DFT results

formula  symmetry  system  method  remark  result
TiW  Pmmn  -  DFT-PBEsol  -  electronic density of states near the Fermi level (within about 0.4 eV) 1.214 states/eV per atom
Bi2Ni3Te2  -  (001) slab, film thickness ~12 Å, plane indexed on the ordered lattice, P replacing the outermost Bi atoms  DFT-PBEsol  -  mean NN distance 2.450 Å; vertical height h between the lowest and highest atoms 9.048 Å; nearest-neighbour distance from a substitution site to the rest of the slab 2.277 Å
ordered Sn1.5Ge1.5Cl8  P1, triclinic  -  r²SCAN+rVV10  -  directionally averaged hole effective mass (harmonic mean) 1.311 mₑ; mixing energy relative to Sn3Cl8 and Ge3Cl8 in the P21/c structure 13.76 meV atom⁻¹
TiMnPtAl  F-43m  Ag substituting for Pt, 1 in 8  DFT (r2SCAN)  doubtful  total spin moment ms of the cell 0.407 Bohr magnetons; max. atomic spin moment ms 0.043 Bohr magnetons